At the r2SCAN+rVV10 level, Al1 F1 N2 O6 [#15] shows a formation energy of -1.21 eV/atom. According to r2SCAN+rVV10, Ni1 Sb1 Si2 [#156] has a formation energy of -0.15 eV/atom. At the r2SCAN+rVV10 level, Cl4 Cu1 Pd1 [#14] shows a formation energy of -0.73 eV/atom. At the r²SCAN level, CoN2 [Pa-3] shows a formation energy of 0.22 eV/atom.